DFT results

We ran HSE06 on the (1 0 0) facet of MnCr2TaO8 [Cmmm] (9.5-Å-thick slab) (remark: not the ground state; doubtful: it includes the strain energy of another functional's geometry) and found that its surface formation energy is 0.9 J m-2.

When the (1 1 0) facet of MgRh2Si [Fm-3m] (10.5-Å-thick slab) is calculated with LDA (VWN) (remark: doubtful: it includes the strain energy of another functional's geometry), the surface formation energy is 1.7 J m-2.

When the (0001) facet of ZrTi2Ni9 [R-3m] (6.2-Å-thick slab) is calculated with r2SCAN+SOC, the surface formation energy is 2.5 J m-2.

When the (110) surface of TiNbMoZn [P4mm] (6.9 Å film) is calculated with BEEF-vdW (remark: doubtful: it includes the strain energy of another functional's geometry), the surface formation energy is 2.1 J m-2.

When the (1 0 0) facet of Ag2HgGeSe4 [I-42m] (14.7-Å-thick slab) is calculated with HSE06 (remark: doubtful: it includes the strain energy of another functional's geometry), the surface formation energy is 0.4 J m-2.

When the (10-10) facet of Hf3Ti3Ge2Si [P-62m] (12.1-Å-thick slab) is calculated with optB86b-vdW (remark: doubtful: it includes the strain energy of another functional's geometry), the surface formation energy is 2.5 J m-2.

When the (110) surface of Fe5CoPt4 [Pmmm] (8.6 Å film) is calculated with vdW-DF2 (remark: doubtful: it includes the strain energy of another functional's geometry), the surface formation energy is 1.3 J m-2.

We ran HSE06 on the (11-20) facet of SrCa2Zn2Si2 [R-3m] (6.3-Å-thick slab) (remark: doubtful: it includes the strain energy of another functional's geometry) and found that its surface formation energy is 0.9 J m-2.

When the (11-20) facet of CsNiBr3 [P6_3/mmc] (11.1-Å-thick slab) is calculated with SevenNet-l3i5+D3(BJ) (machine-learned potential), the surface formation energy is 0.2 J m-2.

We ran HISS on the (101) surface of TiAu2 [I4/mmm] (12.7 Å film) (remark: doubtful: it includes the strain energy of another functional's geometry) and found that its surface formation energy is 2.0 J m-2.

When the (101) surface of CrPt5 [P4/mmm] (10.6 Å film) is calculated with PBEsol (remark: doubtful), the surface formation energy is 2.2 J m-2.

We ran r2SCAN+rVV10 on the (10-10) surface of Pt2NiAl4 [R-3m] (4.8 Å film) and found that its surface formation energy is 1.9 J m-2.